bare hexagonal La2O3(0001), Si atom (in Cl2HSi; bonded to H and 2 Cl, and to O of the surface) of reacted SiHCl3 (split into Cl2HSi (on La and O) and Cl (on La)), coverage 0.83 per nm²
functional: r2SCAN on r2SCAN+rVV10 geometries
remark: other products may be lower
Si Bader charge (ground state): 2.89 e

clean β-Si₃N₄(0001) surface, surface Si atom (bonded to 3 N, and to N of the adsorbate; 0.3 Å below the adsorbate-free surface's top heavy atom) beside reacted SiMe3(NHSiMe3) (split into C5H16NSi2 (on N and Si) and CH3 (on Si)), surface concentration Γ = 0.67 nm⁻²
functional: r2SCAN on r2SCAN+rVV10 geometries
remark: the surface is metastable, as it has a lower form; other products may be lower
Si Bader charge (ground state): 3.03 e
Bader charge on Si in the core-hole state, including the charge of the hole: 2.93 e

germanium (Fd3̄m, cubic), (100) cleavage through a layer of substitutional Si on Ge sites, silicon sheet concentration 1.55/nm², equivalent to 1 in every 4 primitive planar cells, neutral supercell, to be split at an interlayer distance of 1.42 Å, Si in the still intact crystal
functional: DFT (r2SCAN)
Bader charge on Si: 0.32 e
d_min(Si-Ge): 2.418 Å
length increase ΔL perpendicular to the sheet: -0.08 Å

adsorbate-free Cu (111) facet, Si atom (in SiH3; bonded to 3 H, and to 3 Cu of the surface) of the adsorbed product of the step SiH3(NiPr2) → SiH3* + NiPr2*, surface concentration Γ = 1.14 nm⁻²
functional: r2SCAN on r2SCAN+rVV10 geometries
remark: the product may have lower forms
Si Bader charge (ground state): 1.77 e
Bader charge on Si in the core-hole state, including the charge of the hole: 0.85 e
number of electrons gained by the adsorbate on core-hole formation from Bader analysis, which overestimates the charge transfer: 0.97

bare Si(111), with adatoms and rest atoms (2×2), surface Si atom (bonded to 3 Si, and to Br of the adsorbate; 0.2 Å above the adsorbate-free surface's top heavy atom) beside reacted HBr (split into Br (on Si) and H (on Si)), surface concentration Γ = 0.65 nm⁻²
functional: r2SCAN on r2SCAN+rVV10 geometries
remark: the real surface's full reconstruction is left out; other products may be lower
Si Bader charge (ground state): 0.64 e
Bader charge on Si in the core-hole state, including the charge of the hole: -0.37 e

h-boron nitride, Si_B–V_B center, at the measured lattice, charge 0, atom: Si with 3 N at 1.78 to 1.85 Å and 1 B at 2.00 Å, part of the defect
functional: DFT (r2SCAN)
net Bader charge on Si in the ground state: 2.53 e

(111)-oriented TiN with one NH on every N site of the next growth layer, Si atom (in C4H12NSi; bonded to 2 H and N, and to N of the surface) of the adsorbed product of the step N-H* + SiH2(NEt2)2 → N-SiH2(NEt2)* + HNEt2, surface concentration Γ = 1.08 nm⁻²
functional: r2SCAN on r2SCAN+rVV10 geometries
remark: an idealized termination; the product may have lower forms
Si Bader charge (ground state): 2.86 e

bare NiSi(010), in the setting Pnma, whose b is the shortest axis, surface Si atom (bonded to 4 Ni and Si, and to C of the adsorbate; 0.1 Å above the adsorbate-free surface's top heavy atom) beside intact adsorbed Cr(CO)6, coverage 0.89 per nm²
functional: r2SCAN on r2SCAN+rVV10 geometries
remark: the thin slab distorts; the surface is metastable, as it has a lower form; at best metastable, as a reacted form is lower
Si Bader charge (ground state): 0.99 e
Bader charge on Si in the core-hole state, including the charge of the hole: 0.12 e